| formula | symmetry | system | functional | remark | result | observed |
|---|---|---|---|---|---|---|
| L12 Fe3Pt | Pm-3m | -1% biaxial strain in the (001) plane | r2SCAN | without LO-TO splitting | highest Γ-point phonon frequency 277 cm^-1 | - |
| Ba3SnS5 | I4/mcm | - | HSE06@PBE | - | calculated band gap 2.70 eV | - |
| Nb₂O₃Se | P3m1, trigonal | -3% biaxial strain in the (0001) plane | PBE+D2 | - | density of states N(E) averaged over approximately EF ± 0.2 eV 1.114 states/eV per atom | - |
| Zr₂SiN₄ | R3m, rhombohedral | - | PBEsol | - | D_calc 5.438 g/cc; average nearest-neighbour interatomic distance 1.868 Å; a 6.535 Å; lattice parameter c 13.21 Å; mean radius of the first coordination shell around the zirconium site 2.211 Å | - |
| MgO (magnesium oxide) | Fm-3m, cubic | -1.5% biaxial strain in the (111) plane | HSE06@PBE | - | calculated band gap 6.73 eV | unstrained MgO (rock-salt, Fm-3m): band gap = 7.8 eV (approximate) |
| NbTaTiC₃ | P-3m1, trigonal | P-3m1 order with 33% unlike pairs | revTPSS | doubtful: it includes the strain energy of another functional's geometry | energy relative to the P3m1 ordering 0.145 meV per atom | - |
| Al₂NiRu | P4/mmm, tetragonal | +1% biaxial strain in the (110) plane | PBEsol | - | mean atomic volume 12.7 Å3/atom | - |
| MnCoFe₂ | P2/m, monoclinic | - | PBEsol | - | D_calc 8.681 g/cc; average nearest-neighbour interatomic distance 2.405 Å; a 2.408 Å; cell parameter along the b axis 3.937 Å; lattice parameter c 4.622 Å; β (conventional cell) 100.0 deg | - |
| Al₂Cu₉Ru | P-3m1, trigonal | - | r2SCAN | - | a 4.093 Å; lattice parameter c 10.02 Å; D_calc 8.305 g/cc; average nearest-neighbour interatomic distance 2.477 Å; minimum first-shell coordination distance d_min of Cu 2.452 Å; distance from copper to the furthest atom in its first coordination sphere 2.899 Å | - |
| Cd₃CTe | Pmmm, orthorhombic | - | PBE | - | density of states N(E) averaged over approximately EF ± 0.2 eV 0.236 states/eV per atom | - |
| Fe3CoNi8 | P2/m | +2.25% uniaxial strain along [001], other dimensions held | PBE | - | net magnetization 1.28 Bohr magnetons per atom | - |
| IrRuSi₄ | P4/mmm, tetragonal | - | PBE | - | mean atomic volume 15.4 Å3/atom | - |